First-principles data

ZrTaV4 [#119]
functional: PBEsol
D_calc: 8.648 g/cm³
mean nearest-neighbour distance: 2.667 Å